Simulation summary

We ran BLYP+D3(BJ) on Sb2Te3 [Pnma] and found that its CBM effective mass is 0.10 m0.
When B8N7P [Cm] (+1.6% uniaxial strain along [100]) is calculated with GFN1-xTB (tight binding), the volume is 6.7 Å3/atom.
We ran MACE-MPA-0 (machine-learned potential) on Sn2ZrHfO8 [Pmmm] and found that its formation energy from the elements is -2.69 eV per atom.
When AlB2-type MgB2 [P6/mmm] (at 9 GPa) is calculated with r2SCAN, the bulk resistivity × MFP, basal plane is 8.341 10⁻¹⁶ Ω m² and the bulk resistivity × MFP, c direction is 9.942 10⁻¹⁶ Ω m².
When GaPN2O [Cm] (+3% biaxial strain in the (001) plane, other dimensions held) is calculated with PBEsol, the elastic strain energy is 21.25 meV per atom and the avg. in-plane stress (+ = tension) is 9.309 GPa.
We ran PBE+D3(BJ) on Al4TeSe2S [P3m1] (+0.75% biaxial strain in the (0001) plane) and found that its lowest zone-center optical phonon frequency (negative if imaginary) is 23.18 cm-1, its relative permittivity ε_r (electronic contribution, averaged over directions) is 7.111 and its polarization-averaged long-wavelength refractive index is 2.667.
When CSi9 [R3m] is calculated with PET-OMAD-S (machine-learned potential) (remark: without LO-TO splitting), the highest optical phonon frequency at Γ is 731 cm-1.
We ran PBEsol on CuAu-ordered Ga2AsSb [P-4m2] (remark: doubtful) and found that its volume is 25.6 Å3/atom.
We ran PBEsol on WLiKCl6 [F-43m] and found that its D_calc is 3.392 g/cm^3, its average nearest-neighbor distance is 2.577 Å, its lattice parameter a is 9.534 Å and its avg. NN distance at the Li site (12 neighbors) is 3.371 Å.
When LuGaO3 [P63cm] is calculated with PBEsol, the B_0 is 177 GPa.
We ran PBE+D3(BJ) on WMoTa2S8 [P3m1] (-0.5% biaxial strain in the (0001) plane) and found that its computed band gap is 0.00 eV.
When NbTiN2 [I4_1/amd] is calculated with AM05 (remark: doubtful: it includes the strain energy of another functional's geometry), the E − E(P2/m) is 9.01 meV per atom.